Calculated properties

Formula	Symmetry	System	Method	Remark	Result
monoclinic YTa3N6	P21/m	-	HSEsol	-	magnetic moment 0.0 μB/atom
monoclinic Mg5ZnO6(10-1) slab	C2/m	-	r2SCAN	-	semilocal electron affinity χ = E_vac − E_C 0.65 eV; IE (semilocal DFT) 5.15 eV
orthorhombic PbIn2O5(110) slab	Cmcm	-	r2SCAN	-	valence band maximum below the vacuum level 6.6 eV
hexagonal DyPdPb	P-62m	-	r2SCAN	4f moments left out	magnetic moment 0.0 μB/atom
Rb3ScV2O8	P-3m1	-	r2SCAN+rVV10, averaged at 300 K	-	average hole effective mass 3.30 mₑ
monoclinic SrBe(PO4)F	P21/c	-	r2SCAN+rVV10	-	crystal density 3.67 g/cm³; decomposition energy (negative if stable) -2 meV per atom; cohesive energy of the solid 5.90 eV/atom
monoclinic GaZr6N3	P21/m	-	r2SCAN	-	elastic shear modulus 82 GPa; Young's modulus of elasticity 209 GPa
HfTe3	P21/m	(001) surface	LDA	-	workfunction 5.0 eV
Bi2Si2O7	C2/m	-	r2SCAN	-	single-particle level of the hole polaron measured from the VBM 1.00 eV; self-trapping energy of the hole polaron 0.241 eV
Ti6PdGaN2	Fm-3m	-	r2SCAN	-	electronic density of states at the Fermi level N(E_F) 0.711 per eV per atom
monoclinic Y4HfN5(31-2) slab	C2/m	slab: large	BEEF-vdW, on RPBE's structures	-	E_ads(H) from BEEF-vdW -0.10 eV
monoclinic TiSn3Ge8Te12	Cm	-	r2SCAN+rVV10	-	average volume per atom 28 Å³/atom
orthorhombic Ti4SiC2	Cmcm	-	r2SCAN	-	average volume per atom 13 Å³/atom
tetragonal LaZn2PN4(102) slab	I-42m	-	r2SCAN	-	valence band maximum below the vacuum level 4.2 eV
tetragonal Cu2BeSiTe4	I-4	-	r2SCAN+rVV10	-	average volume per atom 25 Å³/atom
tetragonal Ca5Si3(103) slab	I4/mcm	-	PBEsol	-	surface energy σ 0.9 J/m^2
tetragonal Be2SnGeAs4	I-4	substitutional vanadium on the Sn site	r2SCAN, against HSE06's band edges	-	acceptor level position above E_v 0.19 eV; energy separation between the deepest defect level and the nearest band edge 0.19 eV
orthorhombic LuRhIn	Pnma	-	r2SCAN	-	elastic shear modulus 26 GPa; Young's modulus of elasticity 74 GPa
hexagonal InAlO3(10-12) slab	P63/mmc	-	r2SCAN	-	surface energy σ 1.5 J/m^2
cubic Sc16PtCu32Ga15	Im-3m	-	r2SCAN	-	magnetic moment 0.0 μB/atom
orthorhombic In4As3P	Pmm2	As antisite on the In site	the study of a defect in DD-RSH-CAM (with r2SCAN+rVV10's lattice and size correction)	-	distance of the deepest charge transition level from the closer band edge, calculated with DD-RSH-CAM 0.19 eV
Cu4Hg8Ga3IrS16	I-4	-	r2SCAN	-	heat of formation -0.4 eV/atom
tetragonal Th5OsPt4	I4/m	-	r2SCAN+rVV10	-	incompressibility 122 GPa
monoclinic Pb2TmSbO6	C2/c	-	r2SCAN	-	heat of formation -2.1 eV/atom